Q: What does r2SCAN+rVV10 give for amorphous Ge30Si28Se42 (remark: a learned potential made the glass; this method failed its lab check; its conductivities tend to be low)?
A: The Allen–Feldman (AF) thermal conductivity at T = 300 K is 0.223 W m⁻¹ K⁻¹ and the thermal diffusivity at 300 K is 0.153 mm²/s.

Task: estimate the r2SCAN+rVV10 result for amorphous (HfO2)0.85(ZrO2)0.15 (remark: a learned potential made the glass; this method failed its lab check; its conductivities tend to be low).
Answer: Allen–Feldman (AF) thermal conductivity at T = 300 K 0.894 W m⁻¹ K⁻¹ and thermal diffusivity at 300 K 0.348 mm²/s

Q: What does r2SCAN+rVV10 give for amorphous Si0.89Al0.11O0.669N0.851 (remark: a learned potential made the glass; this method failed its lab check; its conductivities tend to be low)?
A: The Allen–Feldman (AF) thermal conductivity at T = 300 K is 1.23 W m⁻¹ K⁻¹ and the thermal diffusivity at 300 K is 0.608 mm²/s.

Task: estimate the r2SCAN+rVV10 result for amorphous Si0.94La0.06O1.09N0.587 (remark: a learned potential made the glass; this method failed its lab check; its conductivities tend to be low).
Answer: Allen–Feldman (AF) thermal conductivity at T = 300 K 0.967 W m⁻¹ K⁻¹ and thermal diffusivity at 300 K 0.529 mm²/s

Q: What does r2SCAN+rVV10 give for amorphous Al43Ge42Si10Ga5 oxide (remark: a learned potential made the glass; this method failed its lab check; its conductivities tend to be low)?
A: The Allen–Feldman (AF) thermal conductivity at T = 300 K is 0.812 W m⁻¹ K⁻¹ and the thermal diffusivity at 300 K is 0.375 mm²/s.

Task: estimate the r2SCAN+rVV10 result for amorphous (TiO2)0.88(ZrO2)0.12 (remark: a learned potential made the glass; this method failed its lab check; its conductivities tend to be low).
Answer: Allen–Feldman (AF) thermal conductivity at T = 300 K 1.19 W m⁻¹ K⁻¹ and thermal diffusivity at 300 K 0.454 mm²/s

Q: What does r2SCAN+rVV10 give for amorphous (In2O3)0.212(SnO2)0.424(GeO2)0.364 (remark: a learned potential made the glass; this method failed its lab check; its conductivities tend to be low)?
A: The Allen–Feldman (AF) thermal conductivity at T = 300 K is 0.724 W m⁻¹ K⁻¹ and the thermal diffusivity at 300 K is 0.302 mm²/s.

Q: What does r2SCAN+rVV10 give for amorphous (Bi2O3)0.333(TiO2)0.667 (remark: a learned potential made the glass; this method failed its lab check; its conductivities tend to be low)?
A: The Allen–Feldman (AF) thermal conductivity at T = 300 K is 0.716 W m⁻¹ K⁻¹ and the thermal diffusivity at 300 K is 0.311 mm²/s.

Task: estimate the r2SCAN+rVV10 result for amorphous Ge22Sb20Te33Se25 (remark: a learned potential made the glass; this method failed its lab check; its conductivities tend to be low).
Answer: Allen–Feldman (AF) thermal conductivity at T = 300 K 0.155 W m⁻¹ K⁻¹ and thermal diffusivity at 300 K 0.123 mm²/s

Q: What does r2SCAN+rVV10 give for amorphous (TiO2)0.718(Al2O3)0.282 (remark: a learned potential made the glass; this method failed its lab check; its conductivities tend to be low)?
A: The Allen–Feldman (AF) thermal conductivity at T = 300 K is 1.31 W m⁻¹ K⁻¹ and the thermal diffusivity at 300 K is 0.506 mm²/s.

Q: What does r2SCAN+rVV10 give for amorphous (Al2O3)0.505(Lu2O3)0.297(SiO2)0.198 (remark: a learned potential made the glass; this method failed its lab check; its conductivities tend to be low)?
A: The Allen–Feldman (AF) thermal conductivity at T = 300 K is 0.802 W m⁻¹ K⁻¹ and the thermal diffusivity at 300 K is 0.349 mm²/s.

Task: estimate the r2SCAN+rVV10 result for amorphous Al0.5Si0.5O1.572N0.118 (remark: a learned potential made the glass; this method failed its lab check; its conductivities tend to be low).
Answer: Allen–Feldman (AF) thermal conductivity at T = 300 K 1.11 W m⁻¹ K⁻¹ and thermal diffusivity at 300 K 0.538 mm²/s

Q: What does r2SCAN+rVV10 give for amorphous Si29Te39S32 (remark: a learned potential made the glass; this method failed its lab check; its conductivities tend to be low)?
A: The Allen–Feldman (AF) thermal conductivity at T = 300 K is 0.121 W m⁻¹ K⁻¹ and the thermal diffusivity at 300 K is 0.109 mm²/s.

Task: estimate the r2SCAN+rVV10 result for amorphous Ti40Al33Hf27 oxide (remark: a learned potential made the glass; this method failed its lab check; its conductivities tend to be low).
Answer: Allen–Feldman (AF) thermal conductivity at T = 300 K 1.02 W m⁻¹ K⁻¹ and thermal diffusivity at 300 K 0.401 mm²/s

Q: What does r2SCAN+rVV10 give for amorphous Zr58Pb37Ba5 oxide (remark: a learned potential made the glass; this method failed its lab check; its conductivities tend to be low)?
A: The Allen–Feldman (AF) thermal conductivity at T = 300 K is 0.593 W m⁻¹ K⁻¹ and the thermal diffusivity at 300 K is 0.287 mm²/s.

Task: estimate the r2SCAN+rVV10 result for amorphous Si5B28C67 (at.%, 2.778 g/cc) (remark: a learned potential made the glass; this method failed its lab check; its conductivities tend to be low).
Answer: Allen–Feldman (AF) thermal conductivity at T = 300 K 1.76 W m⁻¹ K⁻¹ and thermal diffusivity at 300 K 0.776 mm²/s